Calculated properties

## AsH4O8PRb2 in C2
mBJ results
theoretical electronic band gap: 7.24 eV

## Fe4PdPtB4 (iron palladium platinum boride) in P4/m, no spin
DFT-LDA results
mean density of states in a window of roughly ±0.4 eV centred on E_F: 1.161 states/eV per atom

## CdGeMg2S4 in Cm
rev-vdW-DF2 results
V/N: 19.0 Å3/atom

## ordered Mg0.25Cd0.5Zn0.25Te in Pmm2
AM05 results
V/N: 32.5 Å3/atom